Simulation summary

Task: estimate the SevenNet-l3i5 (machine-learned potential) result for Ti<sub>5</sub>WCo<sub>4</sub> (P4/mmm).
Answer: lowest zone-center optical phonon frequency (negative if imaginary) 19.15 cm-1

Task: estimate the DFT-PBEsol result for Zr<sub>5</sub>Ti<sub>4</sub>Ir<sub>4</sub> (I4/m).
Answer: lowest zone-center optical phonon frequency (negative if imaginary) 61.71 cm-1

Q: What does MACE-MPA-0 (machine-learned potential) give for Fe<sub>2</sub>Ir (C2/m)?
A: The lowest zone-center optical phonon frequency (negative if imaginary) is 69.41 cm-1.

Q: What does DFT-PBEsol give for ordered Zr<sub>0.8</sub>Ti<sub>0.2</sub>C (I4/mmm)?
A: The lowest zone-center optical phonon frequency (negative if imaginary) is 125.5 cm-1.

Q: What does MACE-MPA-0 (machine-learned potential) give for La<sub>3</sub>Bi<sub>2</sub>S (P-3m1)?
A: The lowest zone-center optical phonon frequency (negative if imaginary) is 57.87 cm-1.

Task: estimate the DFT-PBEsol result for Ru2CoNi2Al5 (P4mm).
Answer: lowest zone-center optical phonon frequency (negative if imaginary) 87.35 cm-1

Q: What does PET-OMat-S (machine-learned potential) give for HfPd<sub>6</sub>Zn<sub>5</sub> (Cmmm)?
A: The lowest zone-center optical phonon frequency (negative if imaginary) is 81.82 cm-1.

Q: What does PET-OMAD-S (machine-learned potential) give for RuIr<sub>4</sub> (R-3m)?
A: The lowest zone-center optical phonon frequency (negative if imaginary) is 86.13 cm-1.

Task: estimate the DFT-PBEsol result for CaAgGe<sub>2</sub> (P2<sub>1</sub>/m).
Answer: lowest zone-center optical phonon frequency (negative if imaginary) 63.75 cm-1

Task: estimate the DFT-PBEsol result for MnRhCoZn (F-43m).
Answer: lowest zone-center optical phonon frequency (negative if imaginary) 197.6 cm-1

Q: What does PET-MAD-S 1.6 (machine-learned potential) give for TaW6 (R-3)?
A: The lowest zone-center optical phonon frequency (negative if imaginary) is 123.8 cm-1.

Q: What does rVV10 give for Nb2RhS6 (C2/m)?
A: The lowest zone-center optical phonon frequency (negative if imaginary) is 82.24 cm-1.

Q: What does Stillinger-Weber (force field) give for Cd<sub>5</sub>SSe<sub>2</sub>Te<sub>2</sub> (Cm)?
A: The lowest zone-center optical phonon frequency (negative if imaginary) is 62.64 cm-1.

Task: estimate the DFT-PBEsol result for TaWGe (P-62m).
Answer: lowest zone-center optical phonon frequency (negative if imaginary) 71.97 cm-1

Task: estimate the DFT (r2SCAN) result for Mn<sub>2</sub>Co<sub>3</sub>Si (Cmmm).
Answer: lowest zone-center optical phonon frequency (negative if imaginary) 153.7 cm-1

Q: What does DFT-PBEsol give for Hf<sub>3</sub>Pt<sub>2</sub>PdZnIn<sub>2</sub> (Amm2)?
A: The lowest zone-center optical phonon frequency (negative if imaginary) is 77.72 cm-1.

Task: estimate the SevenNet-0 (machine-learned potential) result for MnNiSn (F-43m).
Answer: lowest zone-center optical phonon frequency (negative if imaginary) 163.0 cm-1

Q: What does PET-OMAD-S (machine-learned potential) give for LaTa<sub>2</sub>Ru<sub>3</sub> (P4/mmm)?
A: The lowest zone-center optical phonon frequency (negative if imaginary) is 52.38 cm-1.

Q: What does DFT-PBEsol give for SrMoF6 (Fm-3m)?
A: The lowest zone-center optical phonon frequency (negative if imaginary) is 25.15 cm-1.

Task: estimate the MACE-MPA-0 (machine-learned potential) result for Sc<sub>4</sub>PtIn<sub>3</sub> (P4/mmm).
Answer: lowest zone-center optical phonon frequency (negative if imaginary) 48.94 cm-1

Task: estimate the DFT-PBEsol result for Cs<sub>2</sub>AgCuO<sub>4</sub> (Amm2).
Answer: lowest zone-center optical phonon frequency (negative if imaginary) 50.31 cm-1

Task: estimate the PET-OMAD-S (machine-learned potential) result for VWTaC<sub>3</sub> (P3m1).
Answer: lowest zone-center optical phonon frequency (negative if imaginary) 85.70 cm-1

Task: estimate the EAM (force field) result for Fe<sub>4</sub>Ni (R-3m).
Answer: lowest zone-center optical phonon frequency (negative if imaginary) 39.18 cm-1

Q: What does DFT-PBEsol give for ZrNb<sub>2</sub>C<sub>2</sub> (Immm)?
A: The lowest zone-center optical phonon frequency (negative if imaginary) is 170.3 cm-1.

Task: estimate the MACE-MPA-0 (machine-learned potential) result for Ag<sub>2</sub>Te<sub>2</sub>Se (C2/m).
Answer: lowest zone-center optical phonon frequency (negative if imaginary) -34.08 cm-1

Q: What does DFT-PBEsol give for Mg2GaAl2 (P2/m)?
A: The lowest zone-center optical phonon frequency (negative if imaginary) is 69.85 cm-1.

Task: estimate the PET-OMAD-S (machine-learned potential) result for InSbTe<sub>4</sub> (C2/m).
Answer: lowest zone-center optical phonon frequency (negative if imaginary) 45.76 cm-1

Task: estimate the MEAM (force field) result for MoPd7 (I4/mmm).
Answer: lowest zone-center optical phonon frequency (negative if imaginary) 94.19 cm-1

Q: What does DFT-PBEsol give for BaZrP<sub>2</sub> (R-3m)?
A: The lowest zone-center optical phonon frequency (negative if imaginary) is 102.5 cm-1.

Q: What does PET-OMat-S (machine-learned potential) give for InZnVF<sub>6</sub> (P312)?
A: The lowest zone-center optical phonon frequency (negative if imaginary) is 56.15 cm-1.

Task: estimate the SevenNet-0 (machine-learned potential) result for RuCuO<sub>4</sub> (P2<sub>1</sub>/c).
Answer: lowest zone-center optical phonon frequency (negative if imaginary) 82.79 cm-1

Q: What does DFT-PBEsol give for ScZrCu<sub>4</sub>Ga<sub>2</sub> (P-6m2)?
A: The lowest zone-center optical phonon frequency (negative if imaginary) is 89.07 cm-1.